Calculated properties

Formula, Space group, Case, Theory, Remark, Result
NbTaHfN3, Cm, under +3.38% shear between [001] and [010], r²SCAN, -, density of states within about 0.4 eV of the Fermi level 0.317 states/eV per atom
NbTiO4, Pmma, uniaxial strain ∥ [010]: -2.25%, r²SCAN, "doubtful: the average over energy may be far from the value at the Fermi level itself, and can even change the other way", density of states within about 0.4 eV of the Fermi level 0.604 states/eV per atom
Cu7Co2Fe3, P-4m2, 4 GPa, PBE, -, density of states within about 0.4 eV of the Fermi level 0.871 states/eV per atom; spin polarisation near the Fermi level -62.12 %; largest spin moment on one atom 2.610 μB
Ti4V3MoN4, Pmm2, -3% biaxial strain in the (010) plane, LDA, -, density of states within about 0.4 eV of the Fermi level 0.608 states/eV per atom